Relaxed structures from a DFT study of Cd on Al's site in Al4Sb3As (P-43m)

They can include metastable forms and reference structures, such as a clean host or a free molecule. Learned potentials proposed many of the starting structures, and made any amorphous part.

A periodic cell (Al23As6CdSb18, charge -1), relaxed in r2SCAN+rVV10 with forces of up to 0.14 eV/Å left:
48
Lattice="-6.0351 -6.0351 6.0351 -6.0351 6.0351 6.0351 -6.0351 0 -12.0703" pbc="T T T"
Al -10.583 -1.422 -7.493
Al -7.482 1.484 -7.488
Sb -9.005 -2.955 -6.065
As -6.019 0.024 -6.059
As -12.062 -0.005 -6.032
Sb -9.061 3.026 -6.025
Cd -10.636 -4.593 -4.597
Al -13.52 -1.427 -4.556
Al -7.461 -1.42 -4.618
Al -4.576 1.449 -4.615
Al -10.621 1.454 -4.589
Sb -12.094 -2.951 -2.966
Sb -6.055 -3.008 -3.01
Sb -15.097 0.018 -2.993
Sb -9.053 -0.009 -3.022
Sb -3.027 -0.008 -3.046
Sb -12.061 3.028 -3.031
Sb -6.016 2.998 -3.023
Al -4.584 -1.457 -1.454
Al -7.484 1.442 -1.456
Al -10.646 -1.414 -1.42
Al -13.507 1.488 -1.438
Al -10.599 4.579 -1.441
Sb -9.044 -3.002 -0.009
As -12.079 0.029 0.032
As -6.032 -0.006 -0.014
Sb -9.061 2.986 0.016
Al -7.475 -1.447 1.448
Al -4.575 1.441 1.413
Al -7.482 4.564 1.443
Al -13.513 -1.449 1.471
Al -10.633 1.45 1.482
Sb -6.035 -3.004 3.036
Sb -9.051 -0.008 3.029
Sb -2.997 0.019 2.984
Sb -6.028 2.981 2.992
Sb -15.038 -0.035 3.073
Al -7.491 -4.616 4.57
Al -10.618 -1.46 4.599
Al -13.504 1.426 4.61
Al -7.474 1.44 4.596
Al -4.613 4.566 4.573
Sb -9.028 -3.014 6.035
Sb -9.077 2.985 6.037
As -6.106 5.958 5.956
As -12.059 -0.011 6.058
Al -7.492 4.567 7.446
Al -10.639 1.442 7.508

A periodic cell (Al23As6CdSb18, charge +1), relaxed in r2SCAN+rVV10 with forces of up to 0.13 eV/Å left:
48
Lattice="-6.0351 -6.0351 6.0351 -6.0351 6.0351 6.0351 -6.0351 0 -12.0703" pbc="T T T"
Sb -9.043 -0.001 -9.059
Al -10.61 -1.46 -7.442
Al -7.518 1.457 -7.448
Sb -8.925 -3.029 -6.055
As -12.066 -0.009 -6.026
As -6.048 0.057 -6.018
Sb -9.1 3.04 -6.038
Cd -10.719 -4.627 -4.683
Al -13.479 -1.478 -4.578
Al -7.45 -1.411 -4.596
Al -10.624 1.443 -4.597
Al -4.587 1.495 -4.603
Sb -3.06 0.002 -3.058
Sb -12.076 3.028 -3.061
Sb -6.026 -3.005 -3.027
Sb -15.08 -0.027 -3.008
Sb -9.062 -0.008 -3.034
Sb -12.08 -3.014 -2.91
Al -13.465 1.425 -1.482
Al -7.483 1.452 -1.472
Al -10.608 -1.429 -1.419
Al -4.59 -1.433 -1.449
Al -10.719 4.636 -1.448
Sb -9.03 -2.986 0.019
As -12.038 0.031 -0.006
As -6.037 0.006 -0.019
Sb -9.056 3.046 -0.04
Al -13.509 -1.418 1.375
Al -4.574 1.434 1.417
Al -10.62 1.472 1.445
Al -7.488 4.608 1.429
Al -7.449 -1.433 1.465
Sb -12.082 -2.976 3.016
Sb -9.051 0.01 2.998
Sb -6.059 2.974 2.952
Sb -6.033 -3.022 3.052
Sb -14.979 -0.054 3.13
Al -4.636 4.547 4.528
Al -7.517 -4.622 4.551
Al -10.609 -1.427 4.596
Al -7.476 1.436 4.585
Al -13.464 1.499 4.643
As -6.145 5.913 5.916
Sb -9.034 -3.015 6.018
Sb -9.088 2.97 6.024
As -12.052 0.003 6.056
Al -7.529 4.567 7.442
Al -10.623 1.442 7.514

A periodic cell (Al23As6CdSb18, atomic moments summing to 0.5 μB), relaxed in r2SCAN+rVV10 with forces of up to 0.13 eV/Å left:
48
Lattice="-6.0351 -6.0351 6.0351 -6.0351 6.0351 6.0351 -6.0351 0 -12.0703" pbc="T T T"
Al -10.603 -1.453 -7.462
Al -7.508 1.47 -7.469
Sb -8.957 -3.001 -6.057
As -12.067 -0.011 -6.03
As -6.038 0.041 -6.039
Sb -9.087 3.029 -6.033
Cd -10.691 -4.618 -4.643
Al -13.502 -1.458 -4.569
Al -7.454 -1.418 -4.604
Al -10.625 1.444 -4.592
Al -4.582 1.468 -4.608
Sb -3.042 -0.007 -3.053
Sb -6.036 -3.005 -3.019
Sb -15.089 -0.007 -3.007
Sb -9.057 -0.01 -3.028
Sb -12.071 3.024 -3.047
Sb -12.091 -2.986 -2.936
Al -4.584 -1.449 -1.451
Al -13.486 1.446 -1.463
Al -7.485 1.444 -1.463
Al -10.624 -1.427 -1.422
Al -10.668 4.608 -1.447
Sb -9.037 -2.998 0.004
As -12.056 0.025 0.009
As -6.036 -0.005 -0.018
Sb -9.06 3.021 -0.017
Al -13.508 -1.443 1.413
Al -4.577 1.427 1.417
Al -7.484 4.583 1.434
Al -7.463 -1.444 1.455
Al -10.626 1.46 1.46
Sb -12.069 -3.009 3.012
Sb -6.034 -3.019 3.041
Sb -9.052 -0.002 3.012
Sb -3.006 -0.003 3.003
Sb -6.042 2.975 2.97
Sb -15 -0.042 3.096
Al -4.622 4.554 4.544
Al -7.505 -4.62 4.56
Al -10.614 -1.449 4.596
Al -7.475 1.436 4.588
Al -13.479 1.465 4.626
As -6.127 5.928 5.934
Sb -9.034 -3.022 6.028
Sb -9.082 2.976 6.029
As -12.055 -0.007 6.054
Al -7.513 4.559 7.444
Al -10.63 1.439 7.506

A periodic cell (Al47As12CdSb36, charge -1), relaxed in r2SCAN+rVV10:
96
Lattice="6.0351 12.0703 6.0351 6.0351 6.0351 -12.0703 -6.0351 12.0703 -6.0351" pbc="T T T"
Sb 0.001 15.104 -15.092
Al 1.472 16.662 -13.515
Sb 3.034 9.052 -12.065
As 0.003 12.075 -12.074
Sb 3.023 15.074 -12.063
As 0.002 18.115 -12.083
Sb 3.02 21.131 -12.076
Al 4.588 10.631 -10.592
Al 1.45 13.525 -10.627
Al -1.441 16.673 -10.632
Al 4.59 16.659 -10.628
Al 1.448 19.563 -10.634
Al 4.584 22.699 -10.625
Sb 3.033 6.039 -9.056
Sb 0 9.056 -9.053
Sb 0.008 15.093 -9.077
Sb 6.031 15.083 -9.051
Sb 3.024 18.113 -9.06
Sb 6.042 21.129 -9.055
Sb 6.001 9.116 -8.988
Sb -3.021 12.074 -9.038
Sb 2.999 12.083 -9.048
Sb 3.017 24.147 -9.05
Al 4.583 7.52 -7.48
Al 1.438 10.637 -7.477
Al 7.46 10.647 -7.463
Al 4.579 13.521 -7.479
Al -1.445 13.555 -7.487
Al 1.449 16.662 -7.499
Al 7.479 16.656 -7.486
Al 4.593 19.56 -7.489
Al 1.447 22.699 -7.484
Al 7.492 22.692 -7.476
Al 4.594 25.601 -7.489
Sb -2.954 15.15 -6.069
Sb 3.02 3.021 -6.036
As -0.003 6.04 -6.033
Sb -3.02 9.069 -6.035
Sb 2.993 9.059 -6.025
As -0.013 12.079 -6.033
As 6.021 12.087 -6.008
Sb 3.013 15.095 -6.033
Sb 9.026 15.062 -6.036
As 0.026 18.122 -6.05
As 6.038 18.109 -6.034
Sb 3.032 21.135 -6.038
Al 1.443 7.49 -4.586
Al -1.445 10.628 -4.563
Al 4.572 10.628 -4.586
Cd -4.604 13.508 -4.603
Al 1.436 13.528 -4.587
Al 7.464 13.524 -4.574
Al 10.602 16.643 -4.622
Al -1.429 16.682 -4.611
Al 4.587 16.664 -4.588
Al 1.462 19.559 -4.608
Al 7.491 19.56 -4.586
Al 4.588 22.712 -4.582
Sb 0.005 3.016 -3.004
Sb -3.018 6.038 -3.018
Sb 3.021 6.048 -3.036
Sb 0.006 9.039 -3.012
Sb 6.036 9.06 -3.022
Sb -2.961 12.034 -2.96
Sb 3.01 12.078 -3.011
Sb -0.006 15.096 -3.015
Sb 6.033 15.1 -3.004
Sb -3.018 18.096 -3.018
Sb 3.02 18.112 -3.019
Sb 0 21.097 -3.044
Al 4.591 7.486 -1.457
Al 1.445 16.663 -1.452
Al -1.456 19.553 -1.457
Al 1.415 22.678 -1.469
Al 1.477 4.596 -1.448
Al -1.442 7.479 -1.442
Al 1.442 10.624 -1.445
Al -1.44 13.508 -1.44
Al 4.582 13.525 -1.443
Al 7.49 16.676 -1.448
Al 4.582 19.566 -1.443
As 0.004 6.025 0.004
Sb 3.019 9.048 -0.004
As 0.01 12.075 0.011
As 6.036 12.074 0.002
Sb 3.016 15.094 0.006
As 0.001 18.111 0.001
Al 1.448 7.48 1.448
Al 4.585 10.621 1.444
Al 1.447 13.518 1.446
Al 1.448 19.568 1.447
Al 7.485 13.525 1.454
Al 4.595 16.658 1.455
Sb 3.002 12.066 3.002
Al 4.573 13.493 4.572
As 5.948 11.983 5.947

A periodic cell (Al47As12CdSb36, atomic moments summing to 0.5 μB), relaxed in r2SCAN+rVV10:
96
Lattice="6.0351 12.0703 6.0351 6.0351 6.0351 -12.0703 -6.0351 12.0703 -6.0351" pbc="T T T"
Cd 1.417 19.498 -16.683
Sb 0.004 15.092 -15.09
Al 1.479 16.638 -13.518
Sb 3.034 9.04 -12.067
As 0.006 12.062 -12.069
Sb -3.011 15.079 -12.07
Sb 3.026 15.067 -12.054
As 0.022 18.091 -12.074
Sb 3.029 21.116 -12.064
Al 4.585 10.623 -10.609
Al 1.449 13.499 -10.618
Al -1.434 16.645 -10.629
Al 4.6 16.645 -10.621
Al 1.457 19.545 -10.622
Al 4.595 22.687 -10.617
Sb 3.036 6.024 -9.061
Sb 3.029 18.095 -9.053
Sb 0.003 9.043 -9.048
Sb 6.009 9.13 -8.99
Sb -3.023 12.059 -9.037
Sb 3.004 12.068 -9.037
Sb 0.003 15.076 -9.049
Sb 6.037 15.069 -9.046
Sb 0.01 21.115 -9.049
Sb 6.047 21.116 -9.048
Sb 3.025 24.135 -9.047
Al 4.609 7.466 -7.487
Al 1.445 10.609 -7.472
Al -1.449 13.497 -7.463
Al 4.591 13.504 -7.474
Al 1.458 16.644 -7.485
Al 7.482 16.644 -7.482
Al 4.597 19.546 -7.484
Al 1.454 22.688 -7.477
Al 7.494 22.681 -7.474
Al 4.599 25.586 -7.484
Al 7.482 10.639 -7.446
Sb -2.949 15.162 -6.061
As 0.004 6.026 -6.03
Sb 3.023 9.04 -6.033
Sb -3.018 9.056 -6.033
As 0.001 12.053 -6.015
As 6.029 12.074 -6.002
Sb 9.029 15.048 -6.038
Sb 3.023 15.08 -6.026
As 0.036 18.109 -6.043
As 6.042 18.098 -6.031
Sb 3.036 21.123 -6.035
Al 1.455 7.463 -4.585
Al -1.442 10.601 -4.558
Al 4.587 10.61 -4.579
Al 1.451 13.51 -4.581
Al 7.473 13.51 -4.568
Al 10.603 16.619 -4.622
Al -1.407 16.673 -4.587
Al 4.595 16.654 -4.584
Al 1.471 19.545 -4.6
Al 7.492 19.547 -4.586
Al 4.593 22.695 -4.579
Sb 0.006 3.005 -3.002
Sb -3.013 6.026 -3.014
Sb 3.036 6.029 -3.03
Sb 0.02 9.03 -3.009
Sb -2.956 12.035 -2.962
Sb 3.019 12.06 -3.007
Sb 0.009 15.08 -3.006
Sb 6.037 15.088 -3.002
Sb -3.009 18.089 -3.011
Sb 3.025 18.1 -3.011
Sb 0 21.084 -3.045
Al 1.417 22.653 -1.47
Al 1.462 4.584 -1.447
Al -1.44 7.464 -1.442
Al 4.598 7.468 -1.446
Al 1.452 10.61 -1.437
Al -1.431 13.495 -1.432
Al 4.59 13.511 -1.441
Al 1.456 16.651 -1.442
Al 7.494 16.66 -1.446
Al -1.445 19.538 -1.449
Al 4.588 19.55 -1.438
As 0.008 6.024 0.007
Sb 3.027 9.034 0.001
As 0.015 12.059 0.013
As 6.041 12.063 0.005
Sb 3.025 15.081 0.011
As 0.009 18.1 0.007
Al 4.59 10.611 1.445
Al 1.447 13.507 1.444
Al 1.457 7.467 1.455
Al 7.487 13.513 1.454
Al 4.6 16.646 1.458
Al 1.454 19.553 1.451
Sb 2.998 12.052 2.997
Al 4.566 13.479 4.564
As 5.942 11.969 5.938

A periodic cell (Al23As6CdSb18, charge -1), relaxed in HSE06:
48
Lattice="-6.0351 -6.0351 6.0351 -6.0351 6.0351 6.0351 -6.0351 0 -12.0703" pbc="T T T"
Al -10.584 -1.425 -7.499
Al -7.489 1.487 -7.488
Sb -8.99 -2.941 -6.08
As -6.017 0.025 -6.055
As -12.064 0 -6.034
Sb -9.063 3.025 -6.024
Cd -10.635 -4.597 -4.597
Al -13.526 -1.428 -4.554
Al -7.463 -1.419 -4.611
Al -10.616 1.455 -4.584
Al -4.571 1.454 -4.609
Sb -6.052 -3.008 -3.011
Sb -12.108 -2.937 -2.952
Sb -15.099 0.018 -2.995
Sb -9.051 -0.002 -3.018
Sb -3.03 -0.009 -3.046
Sb -12.059 3.025 -3.033
Sb -6.013 2.999 -3.019
Al -4.582 -1.46 -1.459
Al -7.486 1.447 -1.456
Al -10.639 -1.416 -1.422
Al -13.51 1.487 -1.447
Al -10.598 4.575 -1.444
Sb -9.041 -3.002 -0.007
As -12.078 0.027 0.032
As -6.031 -0.007 -0.012
Sb -9.059 2.99 0.018
Al -4.572 1.444 1.419
Al -7.485 4.564 1.448
Al -13.513 -1.457 1.476
Al -7.479 -1.451 1.454
Al -10.628 1.452 1.482
Sb -6.034 -3.006 3.032
Sb -9.052 -0.008 3.027
Sb -3.001 0.021 2.987
Sb -6.03 2.982 2.992
Sb -15.022 -0.05 3.088
Al -7.498 -4.614 4.561
Al -10.613 -1.462 4.595
Al -13.504 1.43 4.607
Al -7.48 1.443 4.59
Al -4.609 4.561 4.565
As -6.12 5.946 5.943
Sb -9.03 -3.014 6.032
Sb -9.078 2.988 6.035
As -12.057 -0.011 6.059
Al -10.632 1.445 7.51
Al -7.5 4.562 7.453

A periodic cell (Al23As6CdSb18, net moment 1 μB), relaxed in HSE06:
48
Lattice="-6.0351 -6.0351 6.0351 -6.0351 6.0351 6.0351 -6.0351 0 -12.0703" pbc="T T T"
Al -10.575 -1.461 -7.485
Al -7.523 1.458 -7.459
Sb -8.949 -2.995 -6.069
As -12.043 -0.019 -6.033
As -6.056 0.035 -6.015
Sb -9.085 3.038 -6.029
Cd -10.711 -4.592 -4.673
Al -13.482 -1.473 -4.574
Al -7.47 -1.439 -4.582
Al -10.616 1.449 -4.585
Al -4.593 1.475 -4.597
Sb -3.052 -0.001 -3.051
Sb -12.069 3.035 -3.058
Sb -6.037 -3.013 -3.006
Sb -15.066 -0.017 -3.011
Sb -9.056 -0.005 -3.02
Sb -12.093 -2.984 -2.887
Al -4.58 -1.454 -1.452
Al -13.485 1.464 -1.479
Al -7.491 1.452 -1.464
Al -10.604 -1.424 -1.406
Al -10.692 4.599 -1.429
Sb -9.032 -2.995 0.029
As -12.051 0.041 0.007
As -6.033 0.002 -0.02
Sb -9.062 3.029 -0.015
Al -13.513 -1.422 1.404
Al -4.572 1.44 1.414
Al -7.493 4.582 1.446
Al -7.455 -1.441 1.469
Al -10.617 1.466 1.474
Sb -12.08 -2.987 3.019
Sb -6.017 -3.023 3.032
Sb -9.042 0.004 3.02
Sb -3.006 0.005 2.99
Sb -6.042 2.977 2.972
Sb -14.993 -0.051 3.151
Al -7.503 -4.617 4.542
Al -4.612 4.552 4.53
Al -10.601 -1.445 4.596
Al -7.466 1.434 4.593
Al -13.464 1.473 4.66
As -6.135 5.917 5.908
Sb -9.024 -3.025 6.021
Sb -9.074 2.978 6.024
As -12.043 -0.014 6.071
Al -7.517 4.562 7.436
Al -10.604 1.435 7.509

A periodic cell (Al23As6CdSb18, charge +1), relaxed in HSE06:
48
Lattice="-6.0351 -6.0351 6.0351 -6.0351 6.0351 6.0351 -6.0351 0 -12.0703" pbc="T T T"
Al -10.619 -1.47 -7.454
Al -7.536 1.454 -7.448
Sb -8.897 -3.019 -6.073
As -12.065 -0.01 -6.028
As -6.056 0.055 -6.016
Sb -9.108 3.04 -6.036
Cd -10.734 -4.621 -4.691
Al -13.492 -1.479 -4.581
Al -7.45 -1.417 -4.58
Al -10.623 1.442 -4.589
Al -4.587 1.494 -4.597
Sb -3.065 0.004 -3.055
Sb -12.077 3.034 -3.063
Sb -6.018 -3.003 -3.026
Sb -15.082 -0.025 -3.01
Sb -9.057 0 -3.031
Sb -12.103 -2.999 -2.885
Al -4.585 -1.44 -1.452
Al -13.463 1.419 -1.494
Al -7.486 1.451 -1.472
Al -10.593 -1.432 -1.422
Al -10.727 4.63 -1.448
Sb -9.031 -2.989 0.024
As -12.031 0.03 -0.009
As -6.034 0.004 -0.019
Sb -9.045 3.059 -0.045
Al -13.505 -1.431 1.366
Al -4.578 1.434 1.428
Al -10.613 1.478 1.447
Al -7.491 4.608 1.441
Al -7.454 -1.437 1.466
Sb -12.084 -2.974 3.023
Sb -6.033 -3.027 3.038
Sb -9.047 0.014 2.996
Sb -3.01 -0.009 3.012
Sb -6.061 2.979 2.96
Sb -14.944 -0.061 3.157
Al -7.527 -4.613 4.537
Al -4.634 4.546 4.52
Al -10.601 -1.43 4.591
Al -7.483 1.439 4.582
Al -13.447 1.515 4.656
As -6.161 5.909 5.9
Sb -9.04 -3.022 6.02
Sb -9.086 2.976 6.019
As -12.047 -0.003 6.059
Al -7.537 4.558 7.439
Al -10.612 1.447 7.509

A periodic cell (Al23As6CdSb18, charge -1), relaxed in DD-RSH-CAM:
48
Lattice="-6.0351 -6.0351 6.0351 -6.0351 6.0351 6.0351 -6.0351 0 -12.0703" pbc="T T T"
Al -10.585 -1.422 -7.5
Al -7.49 1.486 -7.486
Sb -8.984 -2.934 -6.084
As -6.016 0.027 -6.056
As -12.065 0 -6.034
Sb -9.064 3.025 -6.023
Cd -10.637 -4.6 -4.6
Al -13.527 -1.425 -4.556
Al -7.46 -1.415 -4.611
Al -10.617 1.454 -4.585
Al -4.571 1.454 -4.611
Sb -6.052 -3.008 -3.01
Sb -15.099 0.019 -2.995
Sb -9.051 -0.003 -3.018
Sb -3.032 -0.01 -3.048
Sb -12.058 3.026 -3.034
Sb -6.011 2.998 -3.018
Sb -12.113 -2.931 -2.946
Al -4.583 -1.459 -1.458
Al -7.486 1.446 -1.455
Al -10.639 -1.412 -1.418
Al -13.507 1.486 -1.447
Al -10.598 4.573 -1.44
Sb -9.04 -3.002 -0.008
As -12.079 0.029 0.034
As -6.032 -0.007 -0.012
Sb -9.059 2.988 0.019
Al -4.573 1.443 1.416
Al -7.484 4.564 1.448
Al -13.51 -1.459 1.475
Al -7.478 -1.449 1.453
Al -10.629 1.452 1.484
Sb -6.035 -3.005 3.033
Sb -9.052 -0.008 3.028
Sb -3 0.022 2.986
Sb -6.03 2.98 2.99
Sb -15.015 -0.055 3.094
Al -7.5 -4.614 4.559
Al -10.614 -1.461 4.595
Al -13.5 1.429 4.611
Al -7.48 1.442 4.59
Al -4.61 4.558 4.563
As -6.127 5.938 5.935
Sb -9.03 -3.014 6.032
Sb -9.08 2.986 6.034
As -12.055 -0.012 6.061
Al -10.634 1.444 7.51
Al -7.503 4.56 7.452

A periodic cell (Al23As6CdSb18, net moment 1 μB), relaxed in DD-RSH-CAM:
48
Lattice="-6.0351 -6.0351 6.0351 -6.0351 6.0351 6.0351 -6.0351 0 -12.0703" pbc="T T T"
Al -10.576 -1.457 -7.481
Al -7.522 1.462 -7.461
Sb -8.942 -2.993 -6.071
As -12.045 -0.018 -6.032
As -6.055 0.042 -6.015
Sb -9.086 3.037 -6.033
Cd -10.718 -4.597 -4.656
Al -13.479 -1.471 -4.57
Al -7.469 -1.431 -4.585
Al -10.614 1.447 -4.59
Al -4.593 1.478 -4.599
Sb -3.054 -0.002 -3.054
Sb -12.068 3.031 -3.062
Sb -6.039 -3.009 -3.01
Sb -15.067 -0.017 -3.01
Sb -9.058 -0.005 -3.019
Sb -12.094 -2.983 -2.888
Al -4.58 -1.455 -1.451
Al -13.482 1.461 -1.479
Al -7.49 1.451 -1.463
Al -10.611 -1.424 -1.408
Al -10.701 4.6 -1.428
Sb -9.034 -2.991 0.027
As -12.049 0.043 0.008
As -6.033 -0.001 -0.022
Sb -9.063 3.03 -0.017
Al -13.51 -1.426 1.398
Al -4.572 1.439 1.407
Al -7.491 4.581 1.446
Al -7.454 -1.441 1.469
Al -10.619 1.468 1.474
Sb -12.08 -2.986 3.021
Sb -6.016 -3.021 3.035
Sb -9.043 0.004 3.019
Sb -3.007 0.009 2.987
Sb -6.04 2.972 2.969
Sb -14.972 -0.067 3.165
Al -7.505 -4.617 4.54
Al -4.613 4.549 4.527
Al -10.6 -1.444 4.599
Al -7.466 1.435 4.594
Al -13.459 1.479 4.666
As -6.142 5.909 5.899
Sb -9.02 -3.022 6.022
Sb -9.076 2.976 6.027
As -12.044 -0.014 6.072
Al -7.519 4.562 7.434
Al -10.607 1.434 7.512

A periodic cell (Al23As6CdSb18, charge +1), relaxed in DD-RSH-CAM:
48
Lattice="-6.0351 -6.0351 6.0351 -6.0351 6.0351 6.0351 -6.0351 0 -12.0703" pbc="T T T"
Al -10.618 -1.465 -7.455
Al -7.536 1.454 -7.446
Sb -8.892 -3.01 -6.078
As -12.066 -0.009 -6.028
As -6.053 0.058 -6.017
Sb -9.109 3.041 -6.036
Cd -10.732 -4.627 -4.69
Al -13.492 -1.476 -4.581
Al -7.446 -1.412 -4.582
Al -10.624 1.441 -4.59
Al -4.587 1.495 -4.598
Sb -3.066 0.003 -3.057
Sb -12.076 3.035 -3.064
Sb -6.019 -3.003 -3.025
Sb -15.082 -0.024 -3.008
Sb -9.057 -0.001 -3.032
Sb -12.108 -2.99 -2.88
Al -4.586 -1.438 -1.451
Al -13.46 1.419 -1.493
Al -7.485 1.45 -1.472
Al -10.594 -1.428 -1.418
Al -10.725 4.629 -1.445
Sb -9.029 -2.988 0.023
As -12.032 0.031 -0.006
As -6.035 0.003 -0.019
Sb -9.046 3.055 -0.042
Al -13.504 -1.431 1.368
Al -4.577 1.434 1.424
Al -10.614 1.477 1.448
Al -7.491 4.608 1.439
Al -7.453 -1.436 1.466
Sb -12.083 -2.975 3.023
Sb -6.034 -3.025 3.04
Sb -9.047 0.013 2.997
Sb -3.009 -0.007 3.009
Sb -6.062 2.975 2.956
Sb -14.94 -0.071 3.164
Al -7.529 -4.615 4.535
Al -4.636 4.543 4.517
Al -10.602 -1.429 4.592
Al -7.482 1.438 4.582
Al -13.446 1.511 4.657
As -6.167 5.902 5.894
Sb -9.038 -3.02 6.018
Sb -9.089 2.972 6.018
As -12.047 -0.004 6.06
Al -7.538 4.556 7.437
Al -10.614 1.446 7.512
